r2SCAN meta-GGA predicts that Cs2SrCl4 (space group I4/mmm, No. 139) has an average volume per atom of 39.5 Å³/atom.